Calculated properties

| Crystal | Symmetry | Theory | Remark | Result | measured |
|---|---|---|---|---|---|
| GdCo12B6 | R-3m | r²SCAN | - | site magnetic moment (max.) 7.14 Bohr magnetons; saturation magnetic polarisation Js 0.16 T; modulus of the electron spin polarization P(EF) 30 %; E(lowest non-FM order) − E(FM) -10 meV per magnetic atom | ordered moment = 6.9 μB (for Gd, 4 K, neutron diffraction), saturation moment per atom = 0.111 μB (SrNi12B6 type, 4.2 K) |
| MgZn4Te5 | P3m1 | perturbation theory (r2SCAN) | - | high-frequency dielectric constant used as input to AMSET 7.1 | - |
| CaSn4Te5 | I4/mmm | HSE | - | theoretical Eg^dir 0.53 eV; bandgap calculated with spin–orbit coupling (SOC) 0.32 eV | - |
| YTiP | I4/mmm | r²SCAN | the magnetic order is undecided | total magnetic moment per atom 0.07 μB per atom | - |
| Ba3Pt4In4 | Immm | anisotropic Eliashberg theory in PBEsol | - | anisotropic Eliashberg Tc 0.0 K | - |
| SnWO4 | Pnna | r²SCAN | - | clamped-ion permittivity ε∞ computed with the r2SCAN functional 6.29 | - |
| BeZnSn2As4 | I-42m | r2SCAN+rVV10 | - | total magnetic moment per atom 0.00 μB per atom | - |
| Th2SbN2 | I4/mmm | r²SCAN | - | B0 77 GPa | - |
| Ge3AsP2 | C2/m | HSE | - | theoretical Eg^dir 1.21 eV | - |
| Cd4SiSe6 | Cc | r2SCAN+rVV10 | - | G-modulus 18 GPa; Young's modulus of elasticity 47 GPa | - |
| Bi2GeSe4 | R-3m | r2SCAN+D4 | - | V/N 27.4 Å^3/atom | - |
| YMo2Co10 | Immm | r²SCAN | - | B0 178 GPa | - |